formula & symmetry & functional & average phonon thermal conductivity at 300 K from Boltzmann transport with the PBEsol functional [W/m·K] \\
\hline
trigonal AgS2Y & P3m1, #156 & Boltzmann equation in PBEsol & 1.20 \\
trigonal CuSe2Y & P3m1, #156 & Boltzmann equation in PBEsol & 4.38 \\